β-Ga2Se3 (Cc, #9)
functional: GGA-PBE
direction-averaged hole mass mh (harmonic mean): 0.331 m₀

MoWS2Se2 (P-6m2, #187)
functional: PBE+D3(BJ)
direction-averaged hole mass mh (harmonic mean): 0.760 m₀